DFT results

[ωB97M-V//r2SCAN+rVV10] GaF3(01-12) slab with one more GaF3 unit, reaction Ga* + 3 F* + 2 CH4(g) → GaF(CH3)2(g) + 2 HF(g) at the added Ga atom (originally bonded to 6 F), periodic surface cell, 2.01 nm² in area (remark: r2SCAN+rVV10 missed its lab check on which materials etch): overall reaction energy, normalised to the number of atoms removed = 4.28 eV
[r2SCAN+rVV10] AlF3 in amorphous form, reaction Al* + 3 F* + 2 Al(CH3)3(g) → Al vacancy + 3 AlF(CH3)2(g) at a top Al atom (originally bonded to 5 F), periodic surface cell, 1.39 nm² in area (remark: this method missed its lab check on which materials etch; one site of one small amorphous model): overall reaction energy, normalised to the number of atoms removed = 3.85 eV